First-principles data

## Ca16Ge16PN31 (C2), (10-1) surface
r2SCAN results
surface energy: 2.02 J/m2

## Rb2CdSiSe4 (I-42m), (1 0 0)-oriented surface
r2SCAN results
surface energy: 0.24 J/m2

## NbNiB2 (Pnma), (1 0 1)-oriented surface, nonmagnetic calculation
r2SCAN results
surface energy: 3.08 J/m2

## MgHg2CdTe4 (I-42m), (110) surface
r2SCAN+rVV10 results
surface energy: 0.33 J/m2

## CuZr15O32 (P1), (01-1) surface
r2SCAN results
remark: may be polar
surface energy: 1.37 J/m2

## CuAu-I ordered InGaAs2 (P-4m2), (0 0 1)-oriented surface
r2SCAN results
surface energy: 0.77 J/m2

## Y7V8MoO32 (C2), (1 3 -1)-oriented surface
r2SCAN results
remark: may be polar
surface energy: 0.98 J/m2

## NaScTiO4 (Pmc2_1), (0 1 1)-oriented surface
r2SCAN results
surface energy: 1.16 J/m2

## chromium(II) orthophosphate (P2_1/c), (0 1 1)-oriented surface
r2SCAN+U results
surface energy: 0.65 J/m2

## Sr2Sn (Pnma), (100) surface
r2SCAN+rVV10 results
surface energy: 0.67 J/m2

## Al5Ge (Cmmm), (0 1 0)-oriented surface
r2SCAN results
surface energy: 0.79 J/m2

## CaAlGe2 (P-3m1), (10-13)-oriented surface
r2SCAN results
surface energy: 0.78 J/m2

## PbMgF6 (R-3), (01-12)-oriented surface
r2SCAN results
surface energy: 0.64 J/m2

## Sr8Sb4OF2 (I4/mmm), (1 1 4)-oriented surface
r2SCAN+rVV10 results
surface energy: 0.71 J/m2

## Sc16RhAl47 (I4/mmm), (101) surface
r2SCAN results
surface energy: 1.42 J/m2

## Cd3O2S (Cc), (010) surface
r2SCAN results
surface energy: 0.63 J/m2

## FeCo3Ge (Cmcm), (1 0 0)-oriented surface
r2SCAN results
surface energy: 2.02 J/m2

## Ag5Cd3 (C2/m), (1 1 1)-oriented surface
r2SCAN+rVV10 results
surface energy: 1.15 J/m2

## spinel manganous ferrite, (3 1 0)-oriented surface
r2SCAN+U+rVV10 results
surface energy: 1.66 J/m2

## Fe3Pd4 (C2/m), (0 0 1)-oriented surface
r2SCAN results
surface energy: 1.80 J/m2

## Sc4ZrO (C2/c), (10-1) surface
r2SCAN+rVV10 results
surface energy: 1.73 J/m2

## Zr4Co3Ni (Im-3m), (1 1 1)-oriented surface
r2SCAN results
surface energy: 2.16 J/m2

## Sc2In2S (R-3m), (10-14)-oriented surface
r2SCAN results
surface energy: 0.68 J/m2

## W3Cr5 (Amm2), (100) surface, no spin
PBEsol results
surface energy: 3.80 J/m2

## Al4C2SeS (I-4), (1 0 1)-oriented surface
r2SCAN results
remark: may be polar
surface energy: 1.67 J/m2

## LaPd2Au (Pmma), (1 1 2)-oriented surface
r2SCAN results
surface energy: 1.13 J/m2

## Rh16NbW7O48 (Fmmm), (1 0 0)-oriented surface
r2SCAN results
surface energy: 1.36 J/m2

## Zr2CuGa3 (Cm), (0 1 0)-oriented surface
r2SCAN results
surface energy: 1.74 J/m2

## Nb5Ge3C (P63/mcm), (0001) surface
r2SCAN results
surface energy: 2.15 J/m2

## HfCrCo (Amm2), (113) surface
r2SCAN results
surface energy: 2.39 J/m2

## palladium(II) diphosphate (C2/c), (1 1 1)-oriented surface
r2SCAN results
remark: may be polar
surface energy: 0.81 J/m2

## YRe2 (P63/mmc), (10-12) surface
r2SCAN results
surface energy: 2.39 J/m2